First-principles data

At the DFT (r2SCAN) level, KMnCrSe2 (Cccm) shows a calculated density of 4.24 g/cm^3, an energy relative to competing phases of 40 meV per atom and an atomization energy per atom of 3.50 eV/atom.

According to hybrid DFT (HSE06), K3BSe3 (R3m, No. 160) has a mean atomic volume of 35.6 Å³/atom.

According to hybrid DFT (HSE06), SnPbRb2O3 (R3m, No. 160) has a calculated smallest direct band-gap energy Eg,dir of 1.89 eV.

According to DFT (r2SCAN), Zn7Sm2Sb7 (R3m, No. 160) has a formation energy of -0.37 eV/atom.

At the r²SCAN+U level, Na3VNF5 (P-1) shows a formation energy of -2.62 eV/atom.

According to DFT (r2SCAN), Ru3ThB2 (P6/mmm, No. 191) (NM calculation) has a calculated density of 11.41 g/cm^3, an atomization energy per atom of 6.75 eV/atom and a DOS(EF) of 0.64 per eV per atom.

According to DFT (r2SCAN), Li3TaO4 (trilithium tantalate) (C2/c, No. 15) has a net magnetic moment μ of 0.00 Bohr magnetons per atom.

According to DFT (r2SCAN), V2K2Rb2O7 (C2/m, No. 12) has a calculated density of 3.27 g/cm^3, an energy relative to competing phases of -3 meV per atom and an atomization energy per atom of 4.97 eV/atom.

At the DFT (PBE) level, Cs3CoI5 (I4/mcm) shows a net magnetic moment μ of 0.00 Bohr magnetons per atom.

At the r²SCAN+rVV10 level, MnNiMg5O8 (Immm, No. 71) shows a site magnetic moment (max.) of 2.54 μ_B, a spontaneous magnetization of 0.00 T and an energy of the lowest non-ferromagnetic order relative to the ferromagnetic state of -13 meV per magnetic atom.

According to r²SCAN+rVV10, RbPbBr3 (rubidium tribromoplumbate) (Pnma, No. 62) has a formation energy of -1.46 eV/atom.

At the r²SCAN+rVV10 level, Cu2RbIBr2 (Cmcm, No. 63) shows a net magnetic moment μ of 0.00 Bohr magnetons per atom.

According to hybrid DFT (HSE06), TlNa5Se4 (I222, No. 23) has a formation energy of -0.96 eV/atom.

According to DFT (r2SCAN), CuKF4 (C2/m, No. 12) has a formation energy of -2.20 eV/atom.

At the DFT (r2SCAN) level, MgZr2In4Sn (I4/mmm) shows a net magnetic moment μ of 0.00 Bohr magnetons per atom.

According to r²SCAN+rVV10, Rb5S2Cl (Pnma, No. 62) has a net magnetic moment μ of 0.00 Bohr magnetons per atom.

According to DFT (r2SCAN), Fe2BaNaO6 (C2/m, No. 12) has a mean atomic volume of 13.6 Å³/atom.

At the r²SCAN+rVV10 level, LiCsF2 (I-42d, No. 122) shows a calculated E_gap of 7.50 eV.

At the r²SCAN+U level, TcFe2NiO6 (R3, No. 146) shows a mean atomic volume of 10.3 Å³/atom.

According to r²SCAN+rVV10, Cs8Se3 (Pm-3m) has a calculated density of 3.52 g/cm^3, an energy relative to competing phases of 50 meV per atom and an atomization energy per atom of 2.33 eV/atom.

According to DFT (PBE), Cu3CsO2 (P-3m1, No. 164) has a formation energy of -0.73 eV/atom.

At the DFT (PBE) level, Eu2Li2Te3 (R-3m, No. 166) shows a calculated density of 5.53 g/cm^3, an energy relative to competing phases of 6 meV per atom, an atomization energy per atom of 3.46 eV/atom and a DOS(EF) of 0.16 per eV per atom.

According to DFT (r2SCAN), Mn3MgN (Pm-3m, No. 221) (remark: the magnetic order is undecided) has a net magnetic moment μ of 0.00 Bohr magnetons per atom.

At the DFT (r2SCAN) level, LuMg2RuO6 (P1) shows a formation energy of -2.50 eV/atom.